Task: estimate the RPBE result for silver solute at the Σ3[1-10](111) symmetrical tilt grain boundary in body-centered cubic tungsten (Γ = 1/0.70 atoms/nm²) (remark: the same calculation in r2SCAN missed its lab check).
Answer: E_seg at the most favorable segregation site, relative to a substitutional site in bulk W (negative if bound) -1.30 eV